First-principles data

monoclinic HfO2 (space group P21/c), As on Hf's site, net spin 0 μB at charge +1 and 1 μB at charge 0 by HISS (remark: one charge is never the lowest (negative U); the host also self-traps holes; such values missed their lab check) => emission FWHM at 0 K for hole capture in charge state 0 0.51 eV
4H-SiC, point defect Feᵢ, total magnetization (μB): 1 for q = -1, 0 for q = -2 by HISS (remark: such values missed their lab check) => emission FWHM at 0 K for hole capture in charge state -2 0.41 eV
hexagonal GaN, point defect Cr_Ga, total magnetization (μB): 2 for q = +1, 3 for q = 0 by HISS (remark: such values missed their lab check) => emission bandwidth at 0 K for electron capture by a center of charge +1 0.57 eV, emission FWHM at 0 K for hole capture in charge state 0 0.52 eV
Si-I, point defect Nbᵢ, total magnetization (μB): 1 for q = 0, 0 for q = -1 by DD-r2SCAN (remark: such values missed their lab check) => emission bandwidth at 0 K for electron capture by a center of charge 0 0.10 eV, emission FWHM at 0 K for hole capture in charge state -1 0.11 eV
beta-Si3N4 (space group P63/m), Ge on Si's site next to a vacancy of N, on the N site with 3 Si neighbours at a mean 1.74 Å, net spin 0 μB at charge -1 and 1 μB at charge -2, in a metastable form at charge -1 by r2SCAN (remark: such values missed their lab check) => emission FWHM at 0 K for hole capture in charge state -2 0.57 eV
w-AlN, point defect Hg_Al, total magnetization (μB): 2 for q = +1, 1 for q = 0 by r2SCAN (remark: such values missed their lab check) => emission bandwidth at 0 K for electron capture by a center of charge +1 0.41 eV
alpha-quartz SiO₂ (space group No. 154), point defect Kᵢ, total magnetic moment 1 μB for q = 0 and 0 μB for q = -1, metastable configuration at q = 0 by r2SCAN (remark: one charge is never the lowest (negative U); such values missed their lab check) => emission FWHM at 0 K for hole capture in charge state -1 0.62 eV
zinc-blende Si₀.₅Ge₀.₅, point defect Mnᵢ, atomically ordered alloy, net magnetization 5 μB/cell (q = +2), 4 μB/cell (q = +1) by HSE06 (remark: such values missed their lab check) => emission FWHM at 0 K for hole capture in charge state +1 0.11 eV
monoclinic ZrO2 (space group P21/c), W on Zr's site, net spin 1 μB at charge +1 and 2 μB at charge 0 by HISS (remark: the host also self-traps holes; such values missed their lab check) => emission FWHM at 0 K for hole capture in charge state 0 0.57 eV
beta-Ga2O3 (space group C2/m), Mg on Ga's site, on the Ga site with 6 O neighbours at a mean 2.00 Å, net spin 1 μB at charge 0 and 0 μB at charge -1 by DD-r2SCAN (remark: this level is far from its measurements; such values missed their lab check) => emission bandwidth at 0 K for electron capture by a center of charge 0 0.60 eV
sapphire (Al₂O₃), point defect P_O, total magnetic moment 0 μB for q = +3 and 1 μB for q = +2, metastable configuration at q = +3 by r2SCAN (remark: it has rearranged away from the named sites; one charge is never the lowest (negative U); such values missed their lab check) => emission bandwidth at 0 K for electron capture by a center of charge +3 0.77 eV